With ωB97M-V/SMD//B3LYP-D4, we obtain for silicon–bromine bond cleavage by HF in aqueous media on a halogen-etched silicon surface modeled as a Si(SiH3)3–Br cluster (explicit solvation by 2 further H2O, 1 mol dm⁻³ etchant, by an associative mechanism) (remark: this method missed its lab check; the change with temperature is unreliable) a Gibbs free energy of activation ΔG‡ at 80 °C for the greatest climb from the reactants or any previously reached minimum of 53.9 kJ mol⁻¹ and a decadic logarithm of the Eyring–Polanyi rate per bond in s⁻¹ at 80 °C with etchant at 1 mol dm⁻³ of 4.9.

Calculations on the aqueous oxidation of the Si-H bond of SiH2(GeH3)-H (a cluster model of SiGe) by HO2⁻ (3 further explicit waters, etchant at 1 mol/L, multistep oxidation) with ωB97M-V/SMD//B3LYP-D4 (remark: this method missed its lab check; the change with temperature is unreliable; probably too high, as this functional overestimates saddles with a long O-O bond) yield a Gibbs free energy of activation ΔG‡ at 80 °C for the greatest climb from the reactants or any previously reached minimum of 94.1 kJ mol⁻¹ and a decadic logarithm of the Eyring–Polanyi rate per bond in s⁻¹ at 80 °C with etchant at 1 mol dm⁻³ of -1.0.

Calculations on the aqueous cleavage of the Si-Ge bond of Si(GeH3)2(OH)-GeH3 (a cluster model of SiGe) by water (3 further explicit waters, in pure water, associative path) with ωB97M-V/SMD//B3LYP-D4 (remark: this method missed its lab check; the change with temperature is unreliable; a lower path may exist; ωB97M-V's barriers for Ge and SiGe are far above those from measured etch rates) yield a Gibbs free energy of activation ΔG‡ at 80 °C for the greatest climb from the reactants or any previously reached minimum of 103.6 kJ mol⁻¹, a log10 of the Eyring rate constant per bond (s⁻¹) in pure water at 80 °C of -2.5, a Gibbs free energy of activation ΔG‡ at 160 °C for the greatest climb from the reactants or any previously reached minimum of 117.4 kJ mol⁻¹ and a log10 of the Eyring rate constant per bond (s⁻¹) in pure water at 160 °C of -1.2.

Calculations on aq. Cl2 oxidation of Ge(SiH3)(OH)2-SiH3 (Ge-Si bond, SiGe cluster model) (concerted oxidation with 3 additional explicit waters, etchant concentration 1 mol L⁻¹) with ωB97M-V/SMD//B3LYP-D4 (remark: this method missed its lab check; the change with temperature is unreliable; ωB97M-V's barriers for Ge and SiGe are far above those from measured etch rates) yield a Gibbs free energy of activation ΔG‡ at 80 °C for the greatest climb from the reactants or any previously reached minimum of 91.2 kJ mol⁻¹ and a decadic logarithm of the Eyring–Polanyi rate per bond in s⁻¹ at 80 °C with etchant at 1 mol dm⁻³ of -0.6.